Calculated properties

compound, case, functional, remark, result
neutral Ca atom interacting with a neutral Nb atom in vacuum, "lowest electronic state found, head-on collision, by centre-of-mass energy", scalar-relativistic CCSD(T), "not checked against measurements; less sure, as one determinant describes the pair poorly", minimum internuclear distance at a collision energy of 1 eV 2.135 Å; minimum internuclear distance at a collision energy of 3 eV 1.887 Å
neutral Ni atom interacting with a neutral Os atom in vacuum, "lowest electronic state found, head-on collision, by centre-of-mass energy", scalar-relativistic LDA, not checked against measurements, minimum internuclear distance at a collision energy of 300 eV 0.855 Å; minimum internuclear distance at a collision energy of 1000 eV 0.648 Å; minimum internuclear distance at a collision energy of 3000 eV 0.4749 Å
an isolated pair of neutral B and Zn atoms, "lowest electronic state found, head-on collision, by centre-of-mass energy", scalar-relativistic PBE0, not checked against measurements, minimum internuclear distance at a collision energy of 1 eV 1.656 Å; minimum internuclear distance at a collision energy of 3 eV 1.472 Å; minimum internuclear distance at a collision energy of 10 eV 1.219 Å; minimum internuclear distance at a collision energy of 30 eV 0.962 Å; minimum internuclear distance at a collision energy of 100 eV 0.705 Å; minimum internuclear distance at a collision energy of 300 eV 0.516 Å
neutral Pd atom interacting with a neutral Ir atom in vacuum, "lowest electronic state found, head-on collision, by centre-of-mass energy", scalar-relativistic LDA, "not checked against measurements; lacks spin-orbit coupling, which matters here", minimum internuclear distance at a collision energy of 1 eV 1.791 Å; minimum internuclear distance at a collision energy of 3 eV 1.731 Å; minimum internuclear distance at a collision energy of 10 eV 1.603 Å; minimum internuclear distance at a collision energy of 30 eV 1.424 Å; minimum internuclear distance at a collision energy of 100 eV 1.187 Å
an isolated pair of neutral Al and Ag atoms, "lowest electronic state found, head-on collision, by centre-of-mass energy", scalar-relativistic PBE0, not checked against measurements, minimum internuclear distance at a collision energy of 1 eV 1.829 Å; minimum internuclear distance at a collision energy of 3 eV 1.711 Å; minimum internuclear distance at a collision energy of 10 eV 1.499 Å; minimum internuclear distance at a collision energy of 30 eV 1.261 Å; minimum internuclear distance at a collision energy of 100 eV 1.003 Å; minimum internuclear distance at a collision energy of 300 eV 0.764 Å
neutral Cl atom interacting with a neutral Bi atom in vacuum, "lowest electronic state found, head-on collision, by centre-of-mass energy", scalar-relativistic ωB97M-V, "not checked against measurements; lacks spin-orbit coupling, which matters here", minimum internuclear distance at a collision energy of 1 eV 1.898 Å; minimum internuclear distance at a collision energy of 3 eV 1.823 Å; minimum internuclear distance at a collision energy of 10 eV 1.660 Å; minimum internuclear distance at a collision energy of 30 eV 1.439 Å; minimum internuclear distance at a collision energy of 100 eV 1.144 Å
neutral Ga atom interacting with a neutral Pt atom in vacuum, "lowest electronic state found, head-on collision, by centre-of-mass energy", scalar-relativistic PBE0, "not checked against measurements; lacks spin-orbit coupling, which matters here", minimum internuclear distance at a collision energy of 1 eV 1.754 Å; minimum internuclear distance at a collision energy of 3 eV 1.692 Å; minimum internuclear distance at a collision energy of 10 eV 1.559 Å; minimum internuclear distance at a collision energy of 30 eV 1.375 Å; minimum internuclear distance at a collision energy of 100 eV 1.132 Å
neutral Cl atom interacting with a neutral Sn atom in vacuum, "lowest electronic state found, head-on collision, by centre-of-mass energy", scalar-relativistic r²SCAN, not checked against measurements, minimum internuclear distance at a collision energy of 1000 eV 0.582 Å; minimum internuclear distance at a collision energy of 3000 eV 0.3927 Å
neutral B atom interacting with a neutral Sn atom in vacuum, "lowest electronic state found, head-on collision, by centre-of-mass energy", scalar-relativistic r²SCAN, not checked against measurements, minimum internuclear distance at a collision energy of 1 eV 1.618 Å; minimum internuclear distance at a collision energy of 3 eV 1.526 Å; minimum internuclear distance at a collision energy of 10 eV 1.342 Å; minimum internuclear distance at a collision energy of 30 eV 1.104 Å; minimum internuclear distance at a collision energy of 100 eV 0.828 Å; minimum internuclear distance at a collision energy of 300 eV 0.612 Å
neutral Cl atom interacting with a neutral Br atom in vacuum, "lowest electronic state found, head-on collision, by centre-of-mass energy", scalar-relativistic ωB97M-V, not checked against measurements, minimum internuclear distance at a collision energy of 1000 eV 0.526 Å; minimum internuclear distance at a collision energy of 3000 eV 0.3504 Å
neutral Ne atom interacting with a neutral Ir atom in vacuum, "lowest electronic state found, head-on collision, by centre-of-mass energy", scalar-relativistic MP2, not checked against measurements, minimum internuclear distance at a collision energy of 300 eV 0.731 Å; minimum internuclear distance at a collision energy of 1000 eV 0.520 Å; minimum internuclear distance at a collision energy of 3000 eV 0.3561 Å
neutral Sr atom interacting with a neutral Tc atom in vacuum, "lowest electronic state found, head-on collision, by centre-of-mass energy", scalar-relativistic PBE0, not checked against measurements, minimum internuclear distance at a collision energy of 1 eV 1.974 Å; minimum internuclear distance at a collision energy of 3 eV 1.829 Å; minimum internuclear distance at a collision energy of 10 eV 1.616 Å; minimum internuclear distance at a collision energy of 30 eV 1.400 Å; minimum internuclear distance at a collision energy of 100 eV 1.140 Å; minimum internuclear distance at a collision energy of 300 eV 0.906 Å